DFT results

We ran PBE0 on tetragonal O2SeY2 [I4/mmm] and found that its PBE0 band gap is 3.66 eV.
We ran PBE0 on orthorhombic potassium palladium hydride K2PdH2 [Fdd2] and found that its PBE0 band gap is 2.93 eV.
Measurements on CuO2Y (phase not stated) find an optical gap of 3.5 eV. When delafossite CuO2Y [R-3m] is calculated with PBE0, the PBE0 band gap is 4.64 eV.
When tetragonal ClFYb [P4/nmm] is calculated with PBE0, the PBE0 band gap is 3.99 eV.